DFT results

crystal, case, functional, remark, "log10 of the uptake rate ratio, TaN(100) versus SiO₂, 250 °C", "log10 of the uptake rate ratio, TaN(100) versus SiO₂, 400 °C", "log10 of the uptake rate ratio, TaN(100) versus SiO₂, 550 °C"
"bare cubic TaN(100), distorted versus amorphous SiO2 with 4.1 OH per nm²", "initial uptake of MoOCl4 with no inhibitor, gas-phase precursor at a pressure of 10 Pa", transition-state theory on optB88-vdW//r2SCAN+rVV10 (no better than guessing on published processes), "r2SCAN+rVV10 missed its lab check on sticking probabilities; first steps on ideal surfaces, not a film's selectivity; one patch of a glass that a learned potential made; the slab has a lower form; this approach missed its lab check on selectivity; uptake on TaN(100) may be too high", 1.1, 1.9, 2.4